Calculated properties

Formula  Case  Theory  Remark  Excess energy per surface area (mean of both faces, relative to the crystal and free HF at 0 K) [J/m²]  Energy relative to the bulk monoclinic (P21/c) phase and free HF at 0 K [meV per cation]
a free-standing (101) film of 8 cation layers cut from polar orthorhombic (Pca21) HfO2  polar axis c, with 1 HF taken up on each face per 36 Å² cell  PBEsol on r2SCAN+rVV10 geometries  not checked against measurements; includes the effect of the field from its faces' net charge; it may have no barrier to the lower form; only metastable  0.726  266.2